{"formula": "SiH(CH3)3 adsorbed on Ru(0001) precovered with 3.1 Me-amd per nm²", "case": "1.59 nm² cell, Me-amd: N,N'-dimethylacetamidinate", "xc": "r2SCAN+rVV10//rev-vdW-DF2", "remark": "the same calculation in rev-vdW-DF2 missed its lab check on clean surfaces; it may split as it lands; the clean surface's cell may differ in width", "adsorption energy difference from the bare surface (positive if weaker) [eV]": 0.16}
{"formula": "CH3CH2OH(ads) on Rh(111) at a preadsorbed hfac coverage of 1.3 nm⁻²", "case": "1.57 nm² cell, hfac: hexafluoroacetylacetonate", "xc": "r2SCAN+rVV10//rev-vdW-DF2", "remark": "the same calculation in rev-vdW-DF2 missed its lab check on clean surfaces; the slab's lower magnetic state isn't used; the clean surface's cell may differ in width", "adsorption energy difference from the bare surface (positive if weaker) [eV]": -0.49}
{"formula": "Al(CH3)3 adsorbed on (CH3)3CN-precovered Mo(110) with 2.9 (CH3)3CN per nm²", "case": "in-plane cell area 1.75 nm²", "xc": "optB88-vdW//rev-vdW-DF2", "remark": "the same calculation in rev-vdW-DF2 missed its lab check on clean surfaces; an adsorbed state may be short-lived; the clean surface's cell may differ in width", "adsorption energy difference from the bare surface (positive if weaker) [eV]": 1.14}
{"formula": "Ir(CH2CHCH2)3 adsorbed on Ir(111) precovered with 5.0 CH3C per nm²", "case": "1.61 nm² cell", "xc": "RPBE//rev-vdW-DF2", "remark": "the same calculation in rev-vdW-DF2 missed its lab check on clean surfaces; it binds differently on the clean surface", "adsorption energy difference from the bare surface (positive if weaker) [eV]": 1.35}
{"formula": "TiI4 coadsorbed with a pre-existing CH3 adlayer (8.8 per nm²) on Si-terminated C54-TiSi2(111)", "case": "in-plane cell area 1.36 nm²", "xc": "optB88-vdW//rev-vdW-DF2", "remark": "the same calculation in rev-vdW-DF2 missed its lab check on clean surfaces; the surface itself rearranges; an adsorbed state may be short-lived; may include a further rebuilding of the surface; it binds differently on the clean surface", "adsorption energy difference from the bare surface (positive if weaker) [eV]": 0.64}
{"formula": "HCl on Co/Si-terminated CoSi(100) with 15.4 preadsorbed H atoms/nm²", "case": "in-plane cell area 1.17 nm²", "xc": "optB88-vdW//rev-vdW-DF2", "remark": "the same calculation in rev-vdW-DF2 missed its lab check on clean surfaces; it binds differently on the clean surface", "adsorption energy difference from the bare surface (positive if weaker) [eV]": 0.14}
{"formula": "Sc(acac)3 adsorbed on Al/Sc-terminated Al3Sc(111) precovered with 4.9 CH3 per nm²", "case": "2.03 nm² cell, acac: acetylacetonate", "xc": "r2SCAN+rVV10//rev-vdW-DF2", "remark": "the same calculation in rev-vdW-DF2 missed its lab check on clean surfaces; it binds differently on the clean surface", "adsorption energy difference from the bare surface (positive if weaker) [eV]": 1.48}